## monoclinic Ga2O3, complex of Zn at the Ga position and Hf at the Ga position, 0 charge state, on the gallium site with 6 oxygen neighbors between 1.94 and 2.07 Å
r2SCAN results
Bader charge of Ga (one atom 2.8 Å from the defect's centre): 2.00 e
Bader charge of O (one atom 3.3 Å from the defect's centre): -1.29 e
Bader charge of O (mean over 2 atoms 3.4 Å from the defect's centre): -1.31 e
Bader charge of O (one atom 3.5 Å from the defect's centre): -1.34 e
Bader charge of Ga (one atom 4.0 Å from the defect's centre): 2.00 e
Bader charge of Ga (one atom 4.5 Å from the defect's centre): 2.00 e